Computed values

crystal; symmetry; system; observed; method; remark; result
intermetallic TiPt2Al; P4/mmm; (001) biaxial strain, ε = -2%; -; DFT-PBEsol; -; "electronic density of states near the Fermi level (within about 0.2 eV) 0.545 states/eV per atom; average band velocity magnitude at E_F 4.304 10⁵ m/s; direction-averaged in-plane stress σ_ip (positive for tension) -4.925 GPa"
molybdenum niobium arsenide (MoNbAs3); C2/m; (100) biaxial strain, ε = -0.8%; -; DFT-r2SCAN; -; "electronic density of states near the Fermi level (within about 0.2 eV) 0.442 states/eV per atom; strain energy 1.571 meV/atom; direction-averaged in-plane stress σ_ip (positive for tension) -1.745 GPa"
uranium iron silicide (UFe4Si4); I4/m; -; -; DFT-r2SCAN; not the ground state; "electronic density of states near the Fermi level (within about 0.2 eV) 0.734 states/eV per atom; spin polarization around the Fermi energy -28.77 %; maximum spin magnetic moment on a single atom 2.349 Bohr magnetons"
ScIrSi3; I4mm; on the lattice of YIrSi3; -; PBEsol+SOC; -; electronic density of states near the Fermi level (within about 0.2 eV) 0.321 states/eV per atom
intermetallic IrCuAl2; Cmme; uniaxial strain ε = -0.8% along [010]; -; DFT-r2SCAN; -; "electronic density of states near the Fermi level (within about 0.2 eV) 0.077 states/eV per atom; strain energy 0.825 meV/atom; uniaxial stress (+ tensile, − compressive) -2.516 GPa"
intermetallic LiBi; P4/mmm; -; -; DFT-PBEsol; -; "electronic density of states near the Fermi level (within about 0.2 eV) 0.319 states/eV per atom; average band velocity magnitude at E_F 13.67 10⁵ m/s"
Ag4Mg5Tl; P4/mmm; +1.5% biaxial strain in the (001) plane; -; vdW-DF3-opt2; -; electronic density of states near the Fermi level (within about 0.2 eV) 0.295 states/eV per atom
γ-Cu3Sn; -; at 4 gigapascals; -; TM; -; "electronic density of states near the Fermi level (within about 0.2 eV) 0.204 states/eV per atom; average band velocity magnitude at E_F 12.59 10⁵ m/s"
L12 TiCo3; Pm-3m; (110) biaxial strain, ε = -1.5%; -; DFT-r2SCAN; doubtful; "electronic density of states near the Fermi level (within about 0.2 eV) 0.824 states/eV per atom; average band velocity magnitude at E_F 2.846 10⁵ m/s; spin polarization around the Fermi energy -91.78 %; maximum spin magnetic moment on a single atom 1.310 Bohr magnetons; strain energy 6.739 meV/atom; direction-averaged in-plane stress σ_ip (positive for tension) -6.003 GPa"
intermetallic Mg2Y3Sn; P-3m1; -; -; DFT-r2SCAN; -; "electronic density of states near the Fermi level (within about 0.2 eV) 0.610 states/eV per atom; shear modulus (VRH average) 30.47 GPa; polycrystalline Young's modulus (Hill) 76.81 GPa; elastic constant C11 111.9 GPa; elastic constant C12 32.93 GPa; elastic constant C13 17.82 GPa"
TaWRuNi5; Amm2; -; -; DFT-PBEsol; -; electronic density of states near the Fermi level (within about 0.2 eV) 0.675 states/eV per atom
intermetallic Ag2Al5; C2/m; -; -; HISS+SOC; -; electronic density of states near the Fermi level (within about 0.2 eV) 0.281 states/eV per atom
SnSi8C; R3m; uniaxial strain ε = -2.4% along [11-20]; -; GFN1-xTB (tight binding); -; electronic density of states near the Fermi level (within about 0.2 eV) 0.155 states/eV per atom
CdSnSTe; R3m; -; -; DFT-PBEsol; -; electronic density of states near the Fermi level (within about 0.2 eV) 0.168 states/eV per atom
intermetallic Ni8Zn; I4/mmm; uniaxial strain ε = +1% along [110]; -; DFT-r2SCAN; -; "electronic density of states near the Fermi level (within about 0.2 eV) 1.144 states/eV per atom; spin polarization around the Fermi energy -70.21 %; maximum spin magnetic moment on a single atom 0.617 Bohr magnetons"
InAlPSb; P21/m; (001) biaxial strain, ε = -2%; -; SG4; -; electronic density of states near the Fermi level (within about 0.2 eV) 0.331 states/eV per atom
VZrCN; R3m; uniaxial strain ε = -1% along [0001]; -; TPSS; -; "electronic density of states near the Fermi level (within about 0.2 eV) 0.461 states/eV per atom; average band velocity magnitude at E_F 3.968 10⁵ m/s; strain energy 1.345 meV/atom; uniaxial stress (+ tensile, − compressive) -3.977 GPa"
intermetallic Ba2Al7Sn; P-4m2; cell parameters taken from Ba2Ga7Sn; -; DFT-r2SCAN; -; electronic density of states near the Fermi level (within about 0.2 eV) 0.260 states/eV per atom
CuGeOS; P4/nmm; -; -; rev-vdW-DF2; -; electronic density of states near the Fermi level (within about 0.2 eV) 0.362 states/eV per atom
intermetallic Zr2HfCu3; P4/mmm; -; -; DFT-HSE06; doubtful: the cells may be in different spin or electronic states, so their differences needn't come from the stated change; electronic density of states near the Fermi level (within about 0.2 eV) 1.010 states/eV per atom
NiTlTe; C2/m; -; -; vdW-DF-cx; -; electronic density of states near the Fermi level (within about 0.2 eV) 0.339 states/eV per atom
intermetallic Mn2Fe3Co2; Cm; [010], [001] shear strain component = +5.4%; -; HSE12; -; "electronic density of states near the Fermi level (within about 0.2 eV) 0.219 states/eV per atom; spin polarization around the Fermi energy -15.37 %; maximum spin magnetic moment on a single atom 3.658 Bohr magnetons"
iridium silicide (IrSi); Pm-3m; -; -; DFT-r2SCAN; -; "electronic density of states near the Fermi level (within about 0.2 eV) 1.122 states/eV per atom; average band velocity magnitude at E_F 3.327 10⁵ m/s"
intermetallic TiZr2Cu; P4mm; cell parameters taken from TiMo2Cu; -; DFT-r2SCAN; -; "electronic density of states near the Fermi level (within about 0.2 eV) 1.074 states/eV per atom; average band velocity magnitude at E_F 3.271 10⁵ m/s"
intermetallic FePt; Pm-3m; -; FePt (chemically ordered): ordered moment 2.8 μB (for Fe, neutron diffraction); SCAN; not the ground state; "electronic density of states near the Fermi level (within about 0.2 eV) 1.050 states/eV per atom; average band velocity magnitude at E_F 3.912 10⁵ m/s; spin polarization around the Fermi energy -71.44 %; maximum spin magnetic moment on a single atom 3.230 Bohr magnetons"
strontium nickel oxide (Sr3NiO); Pm-3m; -; -; DFT-r2SCAN; -; "electronic density of states near the Fermi level (within about 0.2 eV) 0.526 states/eV per atom; shear modulus (VRH average) 24.72 GPa; polycrystalline Young's modulus (Hill) 62.72 GPa; elastic constant C11 81.81 GPa; elastic constant C12 26.94 GPa; elastic constant C44 23.05 GPa"
intermetallic MoRu8; I4/mmm; -; -; DFT-PBEsol; -; electronic density of states near the Fermi level (within about 0.2 eV) 1.071 states/eV per atom
CuNi2AuIn2; Cmmm; +1.5% uniaxial strain along [001]; -; DFT-r2SCAN; -; "electronic density of states near the Fermi level (within about 0.2 eV) 0.580 states/eV per atom; strain energy 1.786 meV/atom; uniaxial stress (+ tensile, − compressive) 2.386 GPa"
intermetallic Y4Ag3Zn; P4/mmm; (001) plane strained biaxially by +2%, remaining dimensions unchanged; -; DFT-r2SCAN; -; "electronic density of states near the Fermi level (within about 0.2 eV) 0.647 states/eV per atom; strain energy 8.628 meV/atom; direction-averaged in-plane stress σ_ip (positive for tension) 2.865 GPa"
Nb4Ag; I4/m; -; -; BEEF-vdW; -; electronic density of states near the Fermi level (within about 0.2 eV) 0.938 states/eV per atom
A15 Nb3Sn; Pm-3n; +2.4% uniaxial strain along [001], other dimensions held; -; HISS; -; "electronic density of states near the Fermi level (within about 0.2 eV) 0.883 states/eV per atom; strain energy 4.133 meV/atom; uniaxial stress (+ tensile, − compressive) 5.367 GPa"
VTi2S2Se4; P3m1; -; -; v2-sregTM; -; "electronic density of states near the Fermi level (within about 0.2 eV) 0.247 states/eV per atom; spin polarization around the Fermi energy 1.68 %; maximum spin magnetic moment on a single atom 1.038 Bohr magnetons"